First-principles data

When a Mn-on-Cr substitution (MnCr) (3-fold site) in Cr23C6 (Fm-3m) (1 in 23) is calculated with DFT-PBEsol, the density of states within about 0.4 eV of the Fermi level is 0.864 states/eV per atom.
When an isolated sheet of PdN2O6 (P21/c) (2 layers) is calculated with r2SCAN+rVV10, the mean distance to the nearest neighbour is 1.328 Å.